Computed values

crystal & space group & method & E_form [eV atom⁻¹] \\
\hline
tetragonal Zr₃GeO₈ & I4̄2m, no. 121 & r²SCANh & -3.30 \\